DFT results

Q: What does r²SCAN give for the (10-10) surface of Cd5MgS5Se (P31m) (12.4 Å film)?
A: The valence band maximum below the vacuum level is 6.4 eV.

Q: What does LDA give for Ta5NbW6 (Cm)?
A: The cell volume per atom is 16 Å^3/atom.